According to DFT (r2SCAN), the S_Al substitutional defect at the Al3Sc(111)/Ti(0001) coincidence-lattice interface (most stable site, one solute atom per 0.87 nm², matched at 1:4 surface cells, rotated by 0°, Ti strained by -1.6% and -1.6%) (remark: an idealized interface, with no sites tried inside the Ti) has a shortest S–Ti interatomic distance involving the solute of 2.46 Å, a shortest S–Al interatomic distance involving the solute of 2.65 Å, a shortest S–Sc interatomic distance involving the solute of 2.80 Å, a μ_Hirshfeld(S solute) of 0.00 μB and a S solute Voronoi volume of 16.5 Å³.